Computed values

tetragonal LaN2 (No. 139)
functional: DFT (r2SCAN)
average volume per atom: 14.6 Å3/atom

orthorhombic LiMg3SiAs (No. 25)
functional: hybrid DFT (HSE06)
average volume per atom: 20.6 Å3/atom

trigonal InGeTe (No. 164)
functional: r2SCAN+rVV10
average volume per atom: 31.0 Å3/atom

orthorhombic Lu2Se2ClF (No. 63)
functional: derived from perturbation theory for the dielectric response (r2SCAN)
difference between the two highest principal refractive indices: 0.269